First-principles data

Sc3ZrPd12 (P4/mmm), neutral vacant Sc site (site 2 of 2), simulation box of 32 atoms by r2SCAN -> avg. 1NN radial relaxation around the defect (+ outward, − inward) -0.038 Å, maximum host-atom displacement Δr_max 0.132 Å
Zr6FeAl2 (P-62m), neutral Al vacancy, 27-atom cell by r2SCAN -> avg. 1NN radial relaxation around the defect (+ outward, − inward) -0.038 Å, maximum host-atom displacement Δr_max 0.275 Å
Bi2AsSe (R-3m), neutral vacant Bi site, simulation box of 28 atoms by r2SCAN -> avg. 1NN radial relaxation around the defect (+ outward, − inward) 0.011 Å, maximum host-atom displacement Δr_max 0.192 Å
InMnTiS3 (Cmcm), neutral In-on-Ti antisite, 36-atom cell by PBEsol (remark: not the ground state) -> avg. 1NN radial relaxation around the defect (+ outward, − inward) 0.108 Å, maximum host-atom displacement Δr_max 0.140 Å